First-principles data

According to DD-RSH-CAM, AgHgPTe4 [Pc] has a theoretical band gap Eg of 1.1 eV.
According to hybrid DFT (HSE06), orthorhombic OsB2 (+1% equibiaxial strain in (001)) has a DOS near EF (about ±0.2 eV) of 0.133 states/eV per atom, an E_strain of 4.063 meV atom⁻¹ and a mean biaxial stress (tension positive) of 7.031 GPa.
According to PET-MAD-S 1.6 (machine-learned potential), Cs2K2BeSb2 [R-3m] has a lowest ω_opt(Γ) (< 0 if imaginary) of 22.89 cm⁻¹, a directionally averaged lattice thermal conductivity κL at 300 K of 0.580 W/mK, a κ_lat ⊥ c at 300 K of 0.626 W/mK, a c-axis κ_lat at 300 K of 0.488 W/mK and a κl,avg (300 K, no isotope scattering) of 0.581 W/mK.
At the TM level, BeTe [P4_2/mnm] shows an E_f of -0.3 eV per atom.
According to PET-MAD-S 1.6+D3(BJ) (machine-learned potential), LiNbIrGa [F-43m] has a shear modulus (VRH average) of 80.00 GPa, a Young's modulus E in the Hill approximation of 209.4 GPa, an elastic modulus C11 of 236.5 GPa, an elastic modulus C12 of 155.4 GPa, an elastic modulus C44 of 125.8 GPa and a Hill-averaged Poisson ratio of 0.309.
According to DFT (LDA), Y2Ir2In [Immm] (-1.5% equibiaxial strain in (100)) has a DOS near EF (about ±0.2 eV) of 0.656 states/eV per atom, an E_strain of 5.205 meV atom⁻¹ and a mean biaxial stress (tension positive) of -2.755 GPa.
According to DFT (r2SCAN), Al2PSb [R3m] (remark: without LO-TO splitting) has an ω_max(Γ) of 435 cm⁻¹.
According to PET-OMat-S+D3(BJ) (machine-learned potential), half-Heusler NbFeBi [F-43m] has a bulk modulus B of 153 GPa.